Computed values

## RbLaO₂ (R3̄m)
HSE results
electron effective mass: 0.63 m_0